Simulation summary

Calculations on [Ce(CO3)(H2O)7]⁺ dissolved in water (capped square antiprismatic, doublet, ligand bound by 2 O; ligand, in any protonation state: carbonate) with B3LYP-D4/C-PCM with no outer waters yield a shortest bond length from Ce to the ligand's O of 2.428 Å, a longest bond length from Ce to the ligand's O of 2.459 Å, a shortest bond length from Ce to water of 2.616 Å and a longest bond length from Ce to water of 2.669 Å.